DFT results

[DFT-LDA] ScRu₄Sn₆ (001) surface [No. 121], 14.6 Å film (remark: doubtful: it includes the strain energy of another functional's geometry): surface energy = 1.75 J/m²
[PET-OMat-S (machine-learned potential)] Sc₆NiZn₅ (010) surface [No. 65], 13.9 Å film: surface energy = 1.19 J/m²
[DFT (PBEsol)] ScGaO₃ (101̄0) surface [No. 194], 8.6 Å film: surface energy = 0.91 J/m²
[DFT (PBEsol)] RuAl2 [Fddd], (010) surface, 8.0 Å film: surface energy = 2.62 J/m²
[MS-B86bl] Pt₃In (100) surface [No. 139], 8.1 Å film (remark: doubtful: it includes the strain energy of another functional's geometry): surface energy = 1.54 J/m²
[DFT (PBEsol)] Pd₇Cu₅ (100) surface [No. 12], 3.6 Å film: surface energy = 1.98 J/m²
[MS1] Mg₃RhAg₂ (101) surface [No. 123], 9.1 Å film (remark: doubtful: it includes the strain energy of another functional's geometry): surface energy = 1.37 J/m²
[WC] Pd₂AuIn₂ (100) surface [No. 127], 11.1 Å film (remark: doubtful: it includes the strain energy of another functional's geometry): surface energy = 1.50 J/m²
[r2SCAN meta-GGA] Nb₂NiAs (010) surface [No. 11], 7.2 Å film: surface energy = 2.34 J/m²
[HSE06 hybrid DFT] CdGaNO (100) surface [No. 29], 11.6 Å film: surface energy = 1.19 J/m²
[r2SCAN meta-GGA] La₂Al₂Ge (100) surface [No. 63], 6.1 Å film (remark: doubtful: the cells may differ in a second way, such as a distortion that only some of them made, so their differences needn't come from the stated change): surface energy = 1.05 J/m²
[HSEsol] Mg₃Ag₃Zn₂ (100) surface [No. 71], 5.0 Å film (remark: doubtful: it includes the strain energy of another functional's geometry): surface energy = 1.16 J/m²
[BEEF-vdW] Hf₄NbZn₅ (101) surface [No. 123], 13.0 Å film (remark: doubtful: it includes the strain energy of another functional's geometry): surface energy = 1.86 J/m²
[DFT (PBEsol)] strontium nickelate (001) surface [No. 62], 10.7 Å film: surface energy = 0.83 J/m²
[DFT (PBEsol)] Ag₂CdGeSeTe₃ (010) surface [No. 8], 8.8 Å film: surface energy = 0.37 J/m²
[r2SCAN meta-GGA] MgTi2Ir2 [P4/mbm], (100) surface, 11.1 Å film: surface energy = 2.28 J/m²